Calculated properties

Q: What does DFT-PBEsol give for HgCd₅S₄Te₂ (#156)?
A: The c44 is 12.37 GPa, the ν (Hill average) is 0.371, the longitudinal sound velocity v_l (polycrystalline) is 3.543 km s⁻¹, the v_t (polycrystal) is 1.602 km s⁻¹ and the Debye temperature from elastic constants is 177.5 K.